HSE06 hybrid DFT run on zinc-blende GaSb, P incorporated on the Ga sublattice, neutral charge state (remark: rough, as its electronic state depends on the k-points; the force constants are rough) finished: P–Sb bond-stretching force constant (4 nearest Sb neighbours) = 3.3 eV/Å²